Simulation summary

DFT-LDA gives a neutral Ti vacancy (site 2 of 3) in MgTi5Ni6 (space group C2/m) (24-atom cell, from the pure elements) (remark: doubtful: it includes the strain energy of another functional's geometry) a defect formation energy of 2.32 eV.
MACE-MPA-0 (machine-learned potential) predicts that La4RuIr (space group Cmmm) (remark: without LO-TO splitting) has a top optical phonon of 160 cm-1.
HISS gives neutral Zn(Cd) (site 2 of 3) in MgCd3Zn2O6 (space group Pm) (supercell size: 24 atoms) a calculated widest gap near the Fermi level of 2.579 eV and a calculated gap between filled and empty levels of 2.579 eV.
HSE06 hybrid DFT gives Sc2GeTe (space group R-3m) a density of states within about 0.4 eV of the Fermi level of 0.117 states/eV per atom.
r2SCAN meta-GGA predicts that the (100) surface of CdSe (space group Pmmn) (6.5 Å film) has an electron affinity of 4.15 eV. As measured, CdSe (P63mc) has an electron affinity of 4.95 eV (approximate value).
DFT-LDA predicts that Zr4NiGa (space group P4/mcc) has a density of states within about 0.4 eV of the Fermi level of 1.282 states/eV per atom.
GGA-PBEsol predicts that a (010)-oriented Zr2NiS4 surface (space group Cm) (5.5 Å slab) has an electron affinity of 4.46 eV.
vdW-DF-cx gives a (010)-oriented NbCoP surface (space group Pnma) (5.4 Å slab) (remark: doubtful: it includes the strain energy of another functional's geometry) a surface energy of 3.08 J/m2.
GGA-PBEsol gives the (100) surface of FePdP (space group P4/nmm) (10.8 Å film) a work function of 4.76 eV.
GGA-PBEsol predicts that neutral V(C) in Hf3ZrC2N2 (space group C2/m) (32-atom cell, chemical potentials of the pure elements) has a defect formation energy of 1.61 eV.
HSE06 hybrid DFT gives Ag3Rh3Co6Al4 (space group Cm) a density of states within about 0.4 eV of the Fermi level of 0.250 states/eV per atom, a spin polarisation near the Fermi level of -7.52 % and a largest spin moment on one atom of 2.233 μB.
r2SCAN+SOC gives CaMg3Al8 (space group P3m1) a density of states within about 0.4 eV of the Fermi level of 0.409 states/eV per atom.
r2SCAN meta-GGA predicts that a film with its surfaces parallel to the (110) planes of molybdenum(IV) oxide (MoO2) (around 10 Å in thickness) has a work function of 5.40 eV.
r2SCAN-L predicts that neutral Si(Mo) in NbWMo2Si8 (space group I4/mmm) (24-atom cell, chemical potentials of the pure elements) has a defect formation energy of 5.06 eV.
MS1 gives Ta8SbS15 (space group P3m1) a density of states within about 0.4 eV of the Fermi level of 0.623 states/eV per atom.
MS1 gives Sc4RuZnGa2 (space group R-3m) a density of states within about 0.4 eV of the Fermi level of 0.449 states/eV per atom.